First-principles data

Compound & System & Functional & Remark & ΔE_pass vs. gas-phase N2 and O2 molecules, negative if exothermic, EF at the mid-gap of a-In2O3 [eV] \\
\hline
an O vacancy with 2 N in place of 2 O beside it near the interface of amorphous HfO2 on amorphous In2O3 & 2.0 Å into the amorphous HfO2 from interface 1 & HISS & one site in one model; a lower state of another sort isn't counted; a lower structure may be missing; the defect moves or rebonds away from this site; a nearby site is lower; an unsure charge correction; not checked against measurements & 4.97 \\